Computed values

compound & symmetry & theory & remark & formation energy per atom [eV per atom] \\
\hline
HfSnPt$_2$S$_8$ (hafnium tin platinum sulfide) & P2/m & PET-MAD-S 1.6 (machine-learned potential) & doubtful: it includes the strain energy of another functional's geometry & -0.8 \\
Nb$_3$W$_2$Mo$_3$ intermetallic & Immm & HSE06 & - & -0.1 \\
BeZn$_2$Se$_2$Te & P3m1 & MACE-MPA-0 (machine-learned potential) & - & -0.6 \\
Tl$_2$MnF$_4$ (thallium manganese fluoride) & I4/mmm & PBEsol & - & -1.9 \\